{"formula": "GaMe2(OiPr) adsorbed on bare Cu(111)", "case": "molecularly adsorbed at 0.67 per nm²", "xc": "vdW-DF2", "shortest adsorbate–surface O–Cu distance [Å]": 2.07}